Computed values

Formula & Symmetry & Case & Functional & Remark & Result & experiment \\
\hline
tetragonal ScFe$_4$Al$_8$ & I4/mmm & - & GGA-PBE & - & theoretical gap between filled and empty bands at the mesh's k-points, which can be wider than the band gap (0 if under 0.1 eV) 0.00 eV & - \\
δ-HfN & - & - & r²SCAN & - & elastic constant C44 127.8 GPa; Poisson's ratio (Hill average) 0.258; longitudinal speed of sound in a polycrystal 6.096 km/s; transverse speed of sound in a polycrystal 3.482 km/s; elastic Debye temperature 510.6 K & C44 = 150 GPa (rock salt), Poisson's ratio = 0.25 (cubic), Debye temperature = 421 K (calorimetric) \\
orthorhombic Ti$_2$TaCo$_6$Al$_3$ & Pmm2 & biaxially strained by +1.5% in the (001) plane, cell otherwise fixed & optB86b-vdW & - & magnetic moment 0.05 μB/atom & - \\
half-Heusler ScPdSb & - & +2.25% isotropic strain within the (110) plane & SevenNet-l3i5+D3(BJ) (machine-learned potential) & - & energy relative to the unstrained cell 8.700 meV/atom; mean in-plane stress, positive in tension 2.871 GPa & - \\
monoclinic NbW$_3$S$_5$Se$_3$ & Pm & +0.75% isotropic strain within the (001) plane & PBE+D3(BJ) & - & lattice constant a 5.642 Å; lattice constant b 3.258 Å; lattice constant c 12.27 Å; density 7.672 g/cm³; mean distance to the nearest neighbour 2.452 Å; shortest distance from Nb to its first shell of neighbours 2.444 Å & - \\
tetragonal ordered In$_{0.75}$Ga$_{0.25}$Te & I$\bar{4}$2m & - & PET-MAD-S 1.6 (machine-learned potential) & - & volume 32.0 Å³/atom & - \\
rhombohedral ordered Al$_{0.5}$Ga$_{1.5}$O$_3$ & R3 & +2% isotropic strain within the (0001) plane & PET-OMAD-S (machine-learned potential) & - & energy relative to the unstrained cell 10.52 meV/atom; mean in-plane stress, positive in tension 8.748 GPa & - \\
Al2SeS & - & sheet & LDA & - & electron affinity 4.06 eV & - \\
rhombohedral Na$_2$TiWO$_6$ & R3 & - & SevenNet-l3i5 (machine-learned potential) & - & volume 11.6 Å³/atom & - \\
trigonal YScAlN$_3$ & P3m1 & biaxially strained by +1.5% in the (0001) plane, cell otherwise fixed & GGA-PBEsol & without LO-TO splitting & highest zone-center phonon 638 cm-1 & - \\
cubic NiCu$_2$Al & F$\bar{4}$3m & under 3 GPa & GGA-PBEsol & - & theoretical band gap 0.00 eV & - \\
tetragonal ordered Zr$_{0.5}$Ti$_{0.5}$O$_2$ & P$\bar{4}$m2 & under 4 GPa & GGA-PBEsol & - & lattice constant a 3.463 Å; lattice constant c 5.094 Å; density 5.522 g/cm³; mean distance to the nearest neighbour 1.980 Å; shortest distance from Zr to its first shell of neighbours 2.009 Å; longest distance from Zr to its first shell of neighbours 2.009 Å & Zr0.5Ti0.5O2 (orthorhombic, Pbcn) at ambient pressure: density = 5.15 g/cm³ (theoretical density from unit cell) \\